DFT results

| Formula | Symmetry | System | Functional | Result | observed |
|---|---|---|---|---|---|
| monoclinic SrCoGeO4 | Cc, #9 | double counting: following, kelvin: 600 | PBEsol+DMFT at 600 K | percentage of magnetic-ion-derived states at the poorer edge of the DMFT gap Eg, reported as 0 if Eg is zero or set by a wide band 0.0 %; average long-lived magnetic moment of the Co atoms from DMFT 2.9 Bohr magnetons | - |
| monoclinic Cu5Pd2O8 | C2/m, #12 | - | r2SCAN meta-GGA | atomic volume 12.6 Å^3/atom | - |
| monoclinic NiHf2S4 | C2/m, #12 | - | r2SCAN meta-GGA | spontaneous volume magnetostriction ωs relative to the non-magnetic state 0.35 %; magnetic deformation ΣM 0.28 % | - |
| tetragonal Ba2HfSnO6 | P4/mmm, #123 | - | HSE06 hybrid DFT | theoretical E_gap 5.09 eV | - |
| cubic Rb2SiF6 | Fm-3m, #225 | - | HSE06 hybrid DFT | theoretical minimum direct energy gap 9.80 eV | - |
| BaAu2 | P6/mmm | - | r2SCAN meta-GGA | K0 51 GPa | - |
| hexagonal Cs5AuP2 | P63/mmc, #194 | - | r2SCAN+rVV10 | atomic volume 39.4 Å^3/atom | - |
| orthorhombic RbBeP | Cmce, #64 | - | r2SCAN+rVV10 | density ρ 2.95 g/cm^3; ΔE vs. competing phases 53 meV/atom; cohesive energy Ec 3.29 eV per atom | - |
| CdTe | P4/nmm | - | HSE06 hybrid DFT | theoretical minimum direct energy gap 1.19 eV | CdTe (β, F-43m): band gap 1.44 eV (300 K) |
| cubic Li3CoS4 | P-43m, #215 | - | HSE06 hybrid DFT | theoretical E_gap 1.97 eV | - |
| LiCaP7 | P213 | - | r2SCANh | theoretical minimum direct energy gap 3.38 eV; density ρ 2.03 g/cm^3; ΔE vs. competing phases 2 meV/atom | - |
| BaZnOTe | R3m | - | HSE06 hybrid DFT | atomic volume 26.1 Å^3/atom | - |